Simulation summary

When a neutral vacancy on the gallium sublattice (site 6 of 6) in Ga6SSe5 (space group P3m1) (36-atom cell, chemical potentials of the pure elements) is calculated with HSE06+D3(BJ) (remark: doubtful: it includes the strain energy of another functional's geometry), the formation energy is 3.36 eV.
When a neutral vacancy on the magnesium sublattice (site 4 of 5) in In3Mg12Rh (space group P4/mmm) (32-atom cell, chemical potentials of the pure elements) is calculated with r2SCAN, the formation energy is 0.90 eV.
When a neutral vacancy on the magnesium sublattice (site 3 of 3) in Mg7Sb (space group P-6m2) (supercell size: 48 atoms, chemical potential limit: Mg-rich) is calculated with HSE06 (remark: doubtful: it includes the strain energy of another functional's geometry), the formation energy is 0.58 eV.
We ran PBEsol on a neutral vacancy on the tin sublattice in Ge3Sn (space group I-42d) (supercell size: 32 atoms, chemical potential limit: Ge-rich) and found that its formation energy is 2.53 eV.